Simulation summary

Calculations on CHOH adsorbed on F-precovered Mo(110) with 7.1 F atoms per nm² (cell cross-section 1.12 nm^2) with rev-vdW-DF2 (remark: this method missed its lab check on clean surfaces; the layer rearranges into a higher form than its reference, and a lower one may exist; an adsorbed state may be short-lived) yield a coverage-induced change in adsorption energy from the clean surface (positive if weaker) of 0.39 eV.
With RPBE//rev-vdW-DF2, we obtain for AlI3 adsorbed on Al/Ni-terminated NiAl(110) precovered with 12.8 Al per nm² (0.94 nm² cell) (remark: the same calculation in rev-vdW-DF2 missed its lab check on clean surfaces; it may split as it lands) a coverage-induced change in adsorption energy from the clean surface (positive if weaker) of -0.09 eV.
Calculations on SiH3 adsorbed on Si-terminated NiSi2(111) precovered with 3.3 (EtCp) per nm² (cell cross-section 1.54 nm^2) with RPBE//rev-vdW-DF2 (remark: the same calculation in rev-vdW-DF2 missed its lab check on clean surfaces; the layer has a lower arrangement that the search missed; the search may have missed a lower arrangement of the layer; the clean surface's cell may differ in width) yield a coverage-induced change in adsorption energy from the clean surface (positive if weaker) of 0.76 eV.
With r2SCAN+rVV10//rev-vdW-DF2, we obtain for acac adsorbed on Si-terminated CoSi2(111) precovered with 4.0 Si per nm² (1.49 nm² cell, acac: acetylacetonate) (remark: the same calculation in rev-vdW-DF2 missed its lab check on clean surfaces; the surface itself rearranges; the clean surface's cell may differ in width) a coverage-induced change in adsorption energy from the clean surface (positive if weaker) of -0.16 eV.
Calculations on Ru(tmm)(CO)3 adsorbed on Ru(0001) precovered with 7.5 NH per nm² (1.59 nm² cell, tmm: trimethylenemethane) with r2SCAN+rVV10//rev-vdW-DF2 (remark: the same calculation in rev-vdW-DF2 missed its lab check on clean surfaces; an adsorbed state may be short-lived) yield a coverage-induced change in adsorption energy from the clean surface (positive if weaker) of 0.68 eV.
Calculations on atomic Co adsorbed on Co/Si-terminated CoSi(100) precovered with 8.5 SiCl per nm² (cell cross-section 1.17 nm^2) with r2SCAN+rVV10//rev-vdW-DF2 (remark: the same calculation in rev-vdW-DF2 missed its lab check on clean surfaces; the layer rearranges into a higher form than its reference, and a lower one may exist; the energy of spin polarization is rev-vdW-DF2's; the search may have missed a lower arrangement of the layer; the slab's lower magnetic state isn't used) yield a coverage-induced change in adsorption energy from the clean surface (positive if weaker) of -2.11 eV.
Calculations on the O adatom on acetylacetonate-covered Ir(111) (3.1 ligands nm⁻²) (1.61 nm² cell, acac: acetylacetonate) with optB88-vdW//rev-vdW-DF2 (remark: the same calculation in rev-vdW-DF2 missed its lab check on clean surfaces; the layer rearranges into a lower form than its reference; the search may have missed a lower arrangement of the layer; the clean surface's cell may differ in width) yield a coverage-induced change in adsorption energy from the clean surface (positive if weaker) of 0.13 eV.
With optB88-vdW//rev-vdW-DF2, we obtain for RuH2(PF3)2 adsorbed on the Al-terminated RuAl(100) surface precovered with 7.4 Al atoms/nm² (cell cross-section 1.07 nm^2) (remark: the same calculation in rev-vdW-DF2 missed its lab check on clean surfaces; an adsorbed state may be short-lived) a coverage-induced change in adsorption energy from the clean surface (positive if weaker) of 0.48 eV.
Calculations on SiH3N(CH3)2 adsorbed on Si-terminated IrSi(011) (axes b < a < c) precovered with 3.8 PF3 per nm² (1.57 nm² cell) with optB88-vdW//rev-vdW-DF2 (remark: the same calculation in rev-vdW-DF2 missed its lab check on clean surfaces; a pose with a barely broken bond is lower; an adsorbed state may be short-lived; it may split as it lands) yield a coverage-induced change in adsorption energy from the clean surface (positive if weaker) of 0.62 eV.
With RPBE//rev-vdW-DF2, we obtain for Si3H8 adsorbed on Si-terminated TaSi2(10-12) precovered with 6.5 I per nm² (1.53 nm² cell) (remark: the same calculation in rev-vdW-DF2 missed its lab check on clean surfaces; the surface itself rearranges; an adsorbed state may be short-lived; it may split as it lands; the search may have missed a lower arrangement of the layer; it binds differently on the clean surface) a coverage-induced change in adsorption energy from the clean surface (positive if weaker) of 0.29 eV.
With r2SCAN+rVV10//rev-vdW-DF2, we obtain for atomic Cl adsorbed on Ni/Si-terminated NiSi(111) precovered with 1.9 acac per nm² (1.54 nm² cell, acac: acetylacetonate) (remark: the same calculation in rev-vdW-DF2 missed its lab check on clean surfaces; the clean surface's cell may differ in width) a coverage-induced change in adsorption energy from the clean surface (positive if weaker) of 0.00 eV.
With rev-vdW-DF2, we obtain for Rh(CH2CHCH2)3 adsorbed on Rh(111) precovered with 1.9 CH2CHCH2 per nm² (1.57 nm² cell) (remark: this method missed its lab check on clean surfaces; it may split as it lands; it binds differently on the clean surface) a coverage-induced change in adsorption energy from the clean surface (positive if weaker) of 0.20 eV.
With rev-vdW-DF2, we obtain for PF3 adsorbed on the silicon-terminated (112) face of tetragonal MoSi2 already carrying 15.7 silicon adatoms per square nanometer (cell cross-section 1.65 nm^2) (remark: this method missed its lab check on clean surfaces; the search may have missed a lower arrangement of the layer; the layer is metastable; the clean surface's cell may differ in width) a coverage-induced change in adsorption energy from the clean surface (positive if weaker) of -0.03 eV.
Calculations on Al(CH3)3 on Al/Sc-terminated Al3Sc(111) with 8.6 preadsorbed Cl atoms/nm² (cell cross-section 1.16 nm^2) with RPBE//rev-vdW-DF2 (remark: the same calculation in rev-vdW-DF2 missed its lab check on clean surfaces; it binds differently on the clean surface) yield a coverage-induced change in adsorption energy from the clean surface (positive if weaker) of 0.67 eV.
With r2SCAN+rVV10//rev-vdW-DF2, we obtain for Al(C2H5)3(ads) on θ-CuAl2(001) (Al-term., 6.2 C2H5/nm² preadsorbed) (cell cross-section 1.46 nm^2) (remark: the same calculation in rev-vdW-DF2 missed its lab check on clean surfaces; the surface itself rearranges; it binds differently on the clean surface) a coverage-induced change in adsorption energy from the clean surface (positive if weaker) of 0.69 eV.